Simulation summary

* BiSc3Te2 (#139): r²SCAN+rVV10 incompressibility 68 GPa
* layered perovskite Na2La2Ti3O10: r2SCAN incompressibility 135 GPa
* Y2ZrAs3 (#139): r2SCAN incompressibility 95 GPa
* NiRuP6 (C2/m): r2SCAN incompressibility 149 GPa
* SrPdCd2 (Cmcm): r2SCAN incompressibility 50 GPa
* Sr4Mo3O10 (Immm): r²SCAN+U incompressibility 162 GPa
* La2GaAl2 (#12): r2SCAN incompressibility 49 GPa
* ZrMnCu4 (#216): r2SCAN incompressibility 139 GPa